Calculated properties

wurtzite CdSe(10-10) surface, d_slab = 3.8 Å by PBEsol -> ionization potential 5.69 eV [observed: CdSe (wurtzite, P63mc): ionisation energy = 6.62 eV (photothreshold)]
In2GaAl2As5(11-20) surface (R3m), d_slab = 6.2 Å by vdW-DF-cx -> ionization potential 5.11 eV
In2GaSb3Te9, 2D sheet by LDA (remark: doubtful) -> ionization potential 4.93 eV
beta-KBiS2(10-10) surface, d_slab = 7.2 Å by PBEsol -> ionization potential 4.40 eV